{"compound": "monoclinic MgCd3Hg3S7", "space_group": "Cm", "system": "Au substituting for Hg (site 3 of 3), 16.7% Au-doped", "method": "r²SCAN", "cell length a [Å]": 18.09, "cell parameter along the b axis [Å]": 4.120, "c [Å]": 10.11, "average distance from the impurity site to the 4 nearest atoms [Å]": 2.535, "relative variation of the volume per atom [%]": -1.219}